Calculated properties

With MS-PBEl, we obtain for Pt<sub>6</sub>Cr<sub>2</sub>B (Fm-3m) (remark: doubtful) a DOS within ~0.2 eV of E<sub>F</sub> of 0.779 states/eV per atom.
Calculations on the (101) surface of Mn2Co4Ga2C (I4/mmm) (4.2 Å film) with HSE06 yield a DOS within ~0.2 eV of E<sub>F</sub> of 0.260 states/eV per atom, a spin polarisation of the electronic states near the Fermi level of 14.59 % and a maximum local spin moment of 3.563 μ_B.
Calculations on the (0001) surface of Pd<sub>3</sub>Hf (R-3m) (18.3 Å film) with LDA yield a DOS within ~0.2 eV of E<sub>F</sub> of 0.146 states/eV per atom.
Calculations on the (110) surface of MnMoNbTa (P4mm) (11.0 Å film) with r²SCAN+rVV10 (remark: doubtful: the cells may be in different spin or electronic states, so their differences needn't come from the stated change) yield a DOS within ~0.2 eV of E<sub>F</sub> of 0.838 states/eV per atom.
With PBEsol, we obtain for the (11-20) surface of CuNi<sub>2</sub>Ru (P-6m2) (5.1 Å film) a DOS within ~0.2 eV of E<sub>F</sub> of 1.455 states/eV per atom, a spin polarisation of the electronic states near the Fermi level of -22.53 % and a maximum local spin moment of 0.588 μ_B.
With LDA, we obtain for Mg4Co (C2/c) a DOS within ~0.2 eV of E<sub>F</sub> of 0.590 states/eV per atom, a spin polarisation of the electronic states near the Fermi level of -33.86 % and a maximum local spin moment of 0.849 μ_B.
With HSE06, we obtain for HfNi<sub>2</sub>Ge<sub>2</sub> (P4/nmm) a DOS within ~0.2 eV of E<sub>F</sub> of 0.282 states/eV per atom.
Calculations on the (10-10) surface of BiMg<sub>5</sub> (R32) (4.8 Å film) with r2SCAN (remark: doubtful) yield a DOS within ~0.2 eV of E<sub>F</sub> of 0.347 states/eV per atom.